DFT results

Within r²SCAN+rVV10 with HSE06 band edges, As2Se3 (010) [P21/c] on top of Ba2CaWO6 (112) [I4/m] is found to have a valence offset (film less substrate) of 2.28 eV and a conduction offset (film less substrate) of 0.00460 eV.